Calculated properties

| Formula | Case | Theory | Remark | Result |
|---|---|---|---|---|
| amorphous SiO2 with 4.1 OH per nm² | etch step (*O)SiF3 + CH2F2(g) → *OCH2F + SiF4(g) (CH2F2 breaking the last Si-O back bond; once the site has reacted with 2 HF), at the Si that starts bonded to F at 1.56, F at 1.57, F at 1.57 and O at 1.60 Å, whose 1.60 Å bond breaks, 1.45 nm² cell | HSE06-D3(BJ)//r2SCAN+rVV10 with a CCSD(T) cluster correction | not checked against measurements; a better way to the gas may need less; one patch of a glass that a learned potential made; one site of one small amorphous model; the surface is metastable, as it has a lower form | energy required to desorb the volatile reaction product 0.33 eV |
| hydroxylated α-Al2O3(0001) with 15.3 bridging OH/nm² | reaction O-H* + RuCp2 → O-Ru(C5H5)* + CpH (first ligand exchange), 1.37 nm² cell | rev-vdW-DF2//r2SCAN+rVV10 | not checked against measurements; includes a rearrangement after desorption | energy cost of desorbing the gaseous product from the surface -0.84 eV |
| pristine tetragonal SrTiO3(001) with SrO termination | etch step *OH + *OH → *O + H2O(g) (H2O forming from OH and a neighbouring OH; once the site has reacted with 2 HBr), 1.21 nm² cell | RPBE//r2SCAN+rVV10 | not checked against measurements; the product is barely a minimum | desorption energy of the gaseous reaction product 0.62 eV |
| amorphous Ta2O5 with a surface OH concentration of 4.7 per nm² | reaction O-H* + O-Hf(NMe2)3* → (O)2Hf(NMe2)2* + HNMe2 (later ligand exchange; following O-H* + Hf(NMe2)4 → O-Hf(NMe2)3* + HNMe2; the grafted Hf is bonded to one O and one OH of the surface), 1.27 nm² cell | HSE06-D3(BJ)//r2SCAN+rVV10 | not checked against measurements; one patch of a glass that a learned potential made | energy cost of desorbing the gaseous product from the surface 1.83 eV |
| InP (110) surface, no adsorbates | etch step *In + *PH2 + HCl(g) → *In-Cl + PH3(g) (HCl turning PH2 into PH3; once the site has reacted with 2 HCl), 1.47 nm² cell | r2SCAN+rVV10 | not checked against measurements; a better way to the gas may need less; the reference surface relaxed to a lower form | desorption energy of the gaseous reaction product 0.13 eV |
| OH/H-terminated Si0.5Ge0.5(100) (OH on Si and H on Ge in each dimer, alternating sides of the row) | etch step (*Ge)(*GeH)(*Si)Si(OH) + HF(g) + HF(g) → (*Ge)(*GeH)SiF(OH) + *SiH + HF(g) (HF breaking the Si-Si back bond, with a second HF as the proton's relay), at the Si that starts bonded to O at 1.66, Si at 2.36, Ge at 2.40 and Ge at 2.47 Å, whose 2.36 Å bond breaks, 1.22 nm² cell | rev-vdW-DF2//r2SCAN+rVV10 | not checked against measurements; a better way to the gas may need less; one random arrangement of the alloy | energy required to desorb the volatile reaction product 0.45 eV |
| H-covered Ge(110) with one adatom bound to each topmost Ge | etch step (*Ge)(*GeH)2GeH + HBr(g) → (*Ge)(*GeH)2GeBr + H2(g) (HBr replacing H), 1.36 nm² cell | HSE06-D3(BJ)//r2SCAN+rVV10 with a CCSD(T) cluster correction | not checked against measurements; includes a rearrangement after desorption | energy required to desorb the volatile reaction product -0.60 eV |
| β-Si3N4(0001) terminated with 6.0 NH2 and 6.0 NH groups per nm² | reaction N-H* + MoCl5 → N-MoCl4* + HCl (first ligand exchange), 1.50 nm² cell | r2SCAN+rVV10 | not checked against measurements; includes a rearrangement after desorption; other bonds change too | energy cost of desorbing the gaseous product from the surface -0.70 eV |
| Si(100)-(2×1), with one OH and one H on each dimer, and every OH on the same side of the row | reaction O-H* + O-Si(SiCl3)Cl2* → (O)2Si(SiCl3)Cl* + HCl (later ligand exchange; following O-H* + Si2Cl6 → O-Si(SiCl3)Cl2* + HCl; the grafted Si is bonded to one O of the surface; SiCl3 = trichlorosilyl), 1.18 nm² cell | ωB97M-V//r2SCAN+rVV10 | not checked against measurements; includes a rearrangement after desorption; may be largely strain | energy cost of desorbing the gaseous product from the surface -0.14 eV |
| Ir(111) with 3.9×10¹⁴ F/cm² on its terrace | etch step *IrF + *F → IrF2(g) (the Ir is an adatom, and takes F from the terrace), 1.02 nm² cell | r2SCAN+rVV10 | not checked against measurements; the open-shell product is less sure; the product is barely a minimum | desorption energy of the gaseous reaction product 3.79 eV |
| W(110) with 3.5×10¹⁴ I/cm² on its terrace | etch step *WI + *I → WI2(g) (the W is an adatom, and takes I from the terrace), 1.13 nm² cell | r2SCAN+rVV10 | not checked against measurements; the open-shell product is less sure | desorption energy of the gaseous reaction product 7.30 eV; ΔE_des of the volatile product from its most stable adsorbed configuration located 7.48 eV |
| clean TiO2(110) (rutile) | etch step *OH + *OH → *O + H2O(g) (H2O forming from OH and a neighbouring OH; once the site has reacted with 2 HF), 1.15 nm² cell | RPBE//r2SCAN+rVV10 | not checked against measurements; a better way to the gas may need less; sensitive to the slab's thickness | desorption energy of the gaseous reaction product 0.72 eV |
| fluorinated (-111) surface of monoclinic HfO2 with 18.3 F atoms per nm² | ligand transfer F* + Hhfac → hfac* + HF, which hands hfac to a top Hf atom (originally bonded to 5 F and 3 O), 1.31 nm² cell | ωB97M-V//r2SCAN+rVV10 | not checked against measurements; includes a rearrangement after desorption; the starting site has a lower form; the surface is metastable, as it has a lower form | desorption energy of the gaseous reaction product -0.02 eV |
| NiAl(110) at a terrace F density of 1.1 per nm² | etch step *Al + *F → AlF(g) (the Al is an adatom, and takes F from the terrace), 0.92 nm² cell | rev-vdW-DF2//r2SCAN+rVV10 | not checked against measurements | desorption energy of the gaseous reaction product 2.14 eV |
| AlN(000-1):H | reaction Mg(C5H5)2(g) + H* → MgC5H5* + C5H6(g) (exchange with a surface group; the molecule's C atom bonds to the surface group's H atom, and the rest of the molecule stays on the surface) at a surface N atom, H on three top atoms in four, 1.00 nm² cell | r2SCAN+rVV10 | not checked against measurements; includes a rearrangement after desorption | energy cost of desorbing the gaseous product from the surface -0.40 eV |
| Mo(110) with 3.6×10¹⁴ Cl/cm² on its terrace | etch step *MoCl4 + *Cl → MoCl5(g) (the Mo is an adatom, and takes Cl from the terrace), 1.12 nm² cell | rev-vdW-DF2//r2SCAN+rVV10 | not checked against measurements; a structure isn't fully relaxed; its electronic state is in doubt; the open-shell product is less sure | ΔE_des of the volatile product from its most stable adsorbed configuration located 6.19 eV |